| compound | space group | system | functional | remark | result |
|---|---|---|---|---|---|
| C15 TiCr2 | - | at 12 GPa | PBEsol | - | N(E) within ~0.2 eV of E_F 0.525 states/eV per atom |
| GeSiC | Ima2, #46 | - | r2SCAN | - | N(E) within ~0.2 eV of E_F 0.366 states/eV per atom |
| Sr2PdAl | R3m, #160 | - | LDA | - | N(E) within ~0.2 eV of E_F 0.797 states/eV per atom; Fermi-surface average of v_F 4.169 10⁵ m/s; C11 48.57 GPa; C12 40.47 GPa; C13 19.97 GPa; C33 29.54 GPa |
| Nb3Ir2 | P4/mmm | on the lattice of V3Ir2 | LAK | doubtful | N(E) within ~0.2 eV of E_F 0.692 states/eV per atom |
| Hf4MnCu | P4/mmm, #123 | +0.5% uniaxial strain along [100] | PBEsol | - | N(E) within ~0.2 eV of E_F 1.282 states/eV per atom; spin polarisation of the electronic states near the Fermi level -19.75 %; highest spin magnetic moment among all atomic sites 0.357 μB; strain-induced change in total energy 0.201 meV atom⁻¹; uniaxial tensile stress (negative in compression) 0.793 GPa |
| ZrNi2In5 | I4/mmm | +1.5% biaxial strain in the (001) plane, other dimensions held | r2SCAN | - | N(E) within ~0.2 eV of E_F 0.369 states/eV per atom; strain-induced change in total energy 5.591 meV atom⁻¹; average in-plane stress (tensile positive) 3.129 GPa |
| W2C | P-31m | +0.8% uniaxial strain along [0001] | r2SCAN | - | N(E) within ~0.2 eV of E_F 0.556 states/eV per atom; strain-induced change in total energy 0.818 meV atom⁻¹; uniaxial tensile stress (negative in compression) 2.740 GPa |
| V2Nb7 | C2/m, #12 | at 2 GPa | r2SCAN+SOC | - | N(E) within ~0.2 eV of E_F 1.515 states/eV per atom |
| ZnPbSi4N2 | P-6m2, #187 | - | rev-vdW-DF2 | - | N(E) within ~0.2 eV of E_F 0.413 states/eV per atom |
| BaLiSi | P63/mmc | - | PBEsol | - | N(E) within ~0.2 eV of E_F 1.519 states/eV per atom; Voigt–Reuss–Hill shear modulus 6.40 GPa; VRH Young's modulus 17.88 GPa; C11 50.77 GPa; C12 23.83 GPa; C13 25.06 GPa |
| Ni4Pt4Cu | I4/mmm | - | r2SCAN | - | N(E) within ~0.2 eV of E_F 1.101 states/eV per atom; spin polarisation of the electronic states near the Fermi level -66.15 %; highest spin magnetic moment among all atomic sites 0.841 μB |
| Ni2GeSi | P4/nmm, #129 | +3% biaxial strain in the (001) plane | HSE06 | - | N(E) within ~0.2 eV of E_F 0.246 states/eV per atom |
| MnCu5As | P4/mmm | at 10 GPa | PBEsol | - | N(E) within ~0.2 eV of E_F 0.547 states/eV per atom; spin polarisation of the electronic states near the Fermi level -29.11 %; highest spin magnetic moment among all atomic sites 3.447 μB |
| VCu2Ge | I4/mmm, #139 | -2% uniaxial strain along [110] | r2SCAN | - | N(E) within ~0.2 eV of E_F 0.846 states/eV per atom; Fermi-surface average of v_F 3.361 10⁵ m/s; strain-induced change in total energy 4.795 meV atom⁻¹; uniaxial tensile stress (negative in compression) -5.849 GPa |
| LaAu4Cd3 | P4/mmm | on the lattice of LaAu4Al3 | r2SCAN+D3(BJ)-ATM+SOC | - | N(E) within ~0.2 eV of E_F 0.443 states/eV per atom |
| AuCuZn2 | Pmmn, #59 | -1.6% biaxial strain in the (001) plane | vdW-DF3-opt1 | - | N(E) within ~0.2 eV of E_F 0.282 states/eV per atom |
| Ru3Ga2B2 | Cmmm, #65 | +1.2% uniaxial strain along [001] | r2SCAN | - | N(E) within ~0.2 eV of E_F 0.458 states/eV per atom; strain-induced change in total energy 1.778 meV atom⁻¹; uniaxial tensile stress (negative in compression) 3.476 GPa |
| HfPt3Si4 | Pm, #6 | on the lattice of HfNi3Si4 | PBEsol | - | N(E) within ~0.2 eV of E_F 0.270 states/eV per atom |
| TaNb6 | I4/mmm, #139 | - | PBEsol | - | N(E) within ~0.2 eV of E_F 1.499 states/eV per atom; Voigt–Reuss–Hill shear modulus 32.52 GPa; VRH Young's modulus 92.18 GPa; C11 265.3 GPa; C12 143.6 GPa; C13 146.4 GPa |
| GaBNSb | Cmm2, #35 | - | LDA | - | N(E) within ~0.2 eV of E_F 0.251 states/eV per atom; Fermi-surface average of v_F 6.212 10⁵ m/s |
| Ni4Cu3 | I4/mmm, #139 | - | r2SCAN | - | N(E) within ~0.2 eV of E_F 0.800 states/eV per atom; spin polarisation of the electronic states near the Fermi level -58.98 %; highest spin magnetic moment among all atomic sites 0.601 μB |
| FeZn6 | Fm-3m | +1% biaxial strain in the (111) plane | EV93 | - | N(E) within ~0.2 eV of E_F 0.252 states/eV per atom; spin polarisation of the electronic states near the Fermi level 44.05 % |
| CoNiHf3Si4 | Cm, #8 | - | HSE06 | - | N(E) within ~0.2 eV of E_F 0.310 states/eV per atom |
| La4Rh4AlIn | C2/m, #12 | - | PBEsol | - | N(E) within ~0.2 eV of E_F 0.779 states/eV per atom |
| NbAu2Co | P4/mmm, #123 | - | vdW-DF-cx | - | N(E) within ~0.2 eV of E_F 1.606 states/eV per atom; Fermi-surface average of v_F 1.912 10⁵ m/s; spin polarisation of the electronic states near the Fermi level 21.45 %; highest spin magnetic moment among all atomic sites 0.767 μB |
| PtCo2 | Fd-3m, #227 | spins up-up-down-down | PBEsol | - | N(E) within ~0.2 eV of E_F 2.213 states/eV per atom; highest spin magnetic moment among all atomic sites 1.235 μB |
| SnGe | C2/m | -0.8% biaxial strain in the (001) plane | r2SCAN | - | N(E) within ~0.2 eV of E_F 0.013 states/eV per atom; strain-induced change in total energy 1.422 meV atom⁻¹; average in-plane stress (tensile positive) -0.891 GPa |
| FeSi-type PtAl | - | - | rev-vdW-DF2 | - | N(E) within ~0.2 eV of E_F 0.210 states/eV per atom |
| LaNd2SnO | P4/mmm | - | PBEsol+SOC | doubtful: the cells may be in different spin or electronic states, so their differences needn't come from the stated change | N(E) within ~0.2 eV of E_F 3.080 states/eV per atom; highest spin magnetic moment among all atomic sites 3.234 μB; max. abs. orbital moment on a single atom 2.384 μB |
| Li3SbSe4 | I4/mmm | - | mBEEF | - | N(E) within ~0.2 eV of E_F 0.587 states/eV per atom |
| WSi8 | I4/mmm, #139 | - | r2SCAN | - | N(E) within ~0.2 eV of E_F 0.325 states/eV per atom |
| Ta4Pt5Pd | P4/mmm, #123 | - | MS-PBEl | - | N(E) within ~0.2 eV of E_F 0.606 states/eV per atom |